Simulation summary

With r2SCAN+rVV10, we obtain for NaLi2Bi in Fm-3m a theoretical density of 4.91 g/cm^3, a ΔE vs. competing phases of -17 meV per atom and an E_coh per atom of 2.33 eV/atom.